Compound & Space group & Case & Theory & Remark & Electron affinity [eV] \\
\hline
BaSeF & C2/m, No. 12 & (110) surface, top layer Ba, then F, from the bulk band edges & HSE & - & 1.44 \\
Ru$_{2}$Ca$_{4}$O$_{9}$ & P2$_{1}$/c, No. 14 & (001) surface, top layer O, then O and O, from the bulk band edges & HSE & - & 3.79 \\
Ca3Fe3N5 & P-1 & (100) surface, ending in N over Ca, from the bulk band edges & r²SCAN & - & 2.17 \\
Pt$_{3}$Sr$_{2}$O$_{8}$ & R$\bar{3}$m, No. 166 & (0001) surface, top layer Sr, then 3 O, from the bulk band edges & HSE & - & 0.55 \\
ScNbIr2Sb2 & Pmn21 & (001) surface, ending in half a plane of Ir over ScSb, from the bulk band edges & HSE & - & 3.23 \\
Ba5Se4S & Immm & (001) surface, ending in half a plane of BaSe over BaSe, BaSe and BaSe, from the bulk band edges & r2SCAN+rVV10 & - & 2.34 \\
SrV3O8 & C2/m & (001) surface, ending in half a plane of Sr over O, from the bulk band edges & r2SCAN+U & - & 3.58 \\
BeAg$_{2}$SiSe$_{4}$ & I$\bar{4}$, No. 82 & (110) surface, top layer half a layer of AgBe, then Se, from the bulk band edges & HSE & - & 3.68 \\
SrPdF4 & I4/mcm & (112) surface, ending in F over 2 F, from the bulk band edges & r²SCAN & - & 4.43 \\
NdSBr & P2$_{1}$/c, No. 14 & (010) surface, top layer S, then Br, from the bulk band edges & r2SCAN+rVV10 & 4f levels left out & 3.95 \\
chalcopyrite MgSnAs2 & I-42d & (101) surface, ending in half a plane of As over Mg, As and Sn, from the bulk band edges & HSE & - & 3.62 \\
UCd$_{2}$O$_{5}$ & C2/c, No. 15 & (100) surface, top layer O, then Cd, from the bulk band edges & HSE & - & 3.34 \\
AlCuCOCl$_{4}$ & P$\bar{1}$, No. 2 & (011) surface, top layer O (out of OCl), then C, Cl (out of OCl) and Cu, from the bulk band edges & HSE & - & 2.10 \\
CuLaBaS$_{3}$ & Pnma, No. 62 & (101) surface, top layer Ba, then S, S and S, from the bulk band edges & HSE & - & 1.56 \\
MnSrSbF & P4/nmm, No. 129 & (101) surface, top layer Sb, then MnF, from the bulk band edges & HSE & - & 3.47 \\
BiGdO$_{4}$ & C2/c, No. 15 & (010) surface, top layer 2 O, then Gd, from the bulk band edges & HSE & - & 6.38 \\